1. Al3Zr (I4/mmm), free-standing 0.79 nm diameter [110] nanowire, D023 structure, 16 atoms per repeat, as Al12Zr4: DFT (r2SCAN) (remark: not checked against measurements; magnetic here, unlike the bulk, perhaps spuriously) E − E$_{bulk}$ per atom at 0 K 0.938 eV per atom, effective surface energy γ$_{eff}$ at 0 K (excess energy per nominal area) 1.72 J/m²